Computed values

* amorphous InGaZnO4 generated with a cooling rate of 3 K/ps, Ga atom (neighbours O at 1.79, 1.84, 1.87 and 1.89 Å; nearest metal Zn at 2.90 Å; 4.47 Å from the defect) at an O vacancy (charge +1; the missing O was bonded to 1 Ga and 2 Zn; nearest metals Ga at 1.8 Å, Zn at 2.1 Å, Zn at 2.1 Å, Zn at 3.2 Å and Zn at 3.5 Å): LAK on r2SCAN geometries (remark: a learned potential made the glass; this form is never the stable one in HSE06) local s spin magnetization inside the PAW sphere 0.004 electrons, atomic p spin population (PAW sphere) 0.005 electrons, d component of the site-projected spin magnetisation (PAW sphere) 0.001 electrons